Calculated properties

When Cs2SnGeBr6 (P4/m) (+2.4% biaxial strain in the (100) plane) is calculated with LDA, the electron effective mass m* is 0.10 m_0.
When Ta3VO10 (Amm2) is calculated with PBEsol+U (remark: doubtful: the cell's symmetry or starting geometry may have kept it from a lower structure), the electron effective mass m* is 1.31 m_0.
When ZnSnSe2 (Pm) is calculated with mBJ, the electron effective mass m* is 0.30 m_0.
We ran r2SCAN on Ga5P4As (R3m) and found that its electron effective mass m* is 0.32 m_0.
We ran BLYP on Al2InGaO6 (P-6m2) and found that its electron effective mass m* is 0.28 m_0.
When HfZrO4 (Pc) (+1.5% biaxial strain in the (001) plane) is calculated with PBE (remark: doubtful), the electron effective mass m* is 1.64 m_0.
When WMo3S6Se2 (Cm) is calculated with r²SCAN+D3(BJ) (remark: doubtful), the electron effective mass m* is 0.59 m_0.
We ran AM05 on GaBP2 (P-4m2) and found that its electron effective mass m* is 0.25 m_0.
We ran LDA on β-Zn2V2O7 (C2/m) (-3.6% uniaxial strain along [100], other dimensions held) and found that its electron effective mass m* is 1.33 m_0.
We ran PBEsol on LaScSi2O7 (C2) and found that its electron effective mass m* is 2.07 m_0.
When CuAu-ordered Ga2PAs (P-4m2) is calculated with PBE, the electron effective mass m* is 0.05 m_0.
When Sc2Ge2Te5 (P-3m1) (-0.5% biaxial strain in the (11-20) plane) is calculated with rev-vdW-DF2 (remark: doubtful), the electron effective mass m* is 0.46 m_0.
When Y6ScGaN8 (P2/m) is calculated with LAK (remark: doubtful), the electron effective mass m* is 0.27 m_0.
When K3NbO8 (I-42m) (+2% biaxial strain in the (110) plane) is calculated with PBEsol, the electron effective mass m* is 2.22 m_0.
When B3P2As (I-4m2) is calculated with GFN1-xTB (tight binding), the electron effective mass m* is 0.43 m_0.
When Al5PAs4 (Cm) is calculated with PBEsol (remark: doubtful), the electron effective mass m* is 0.31 m_0.
When Al6PAs3Sb2 (P3m1) is calculated with PBE, the electron effective mass m* is 0.14 m_0.
When ZrS2 (Pca2_1) (+0.75% uniaxial strain along [100]) is calculated with GFN1-xTB (tight binding) (remark: doubtful), the electron effective mass m* is 2.78 m_0.
We ran LDA on Sc2Ni2SnTe (R3m) (remark: doubtful: the gap is so narrow that the bands may be inverted) and found that its electron effective mass m* is 0.75 m_0.
When ZrSi2N4 (P21/m) is calculated with PBE (remark: doubtful), the electron effective mass m* is 1.48 m_0.
We ran PBEsol on HgZn3S3Se (P3m1) (+1% uniaxial strain along [1-100]) and found that its electron effective mass m* is 0.11 m_0.
When SiGe2N4 (P21/m) is calculated with PBEsol, the electron effective mass m* is 0.33 m_0.
When clinopyroxene MgGeO3 (C2/c) (+4.5% uniaxial strain along [001]) is calculated with revPBE, the electron effective mass m* is 0.35 m_0.
When Ga3Al2As5 (Imm2) is calculated with PBE+D3+SOC, the electron effective mass m* is 0.07 m_0.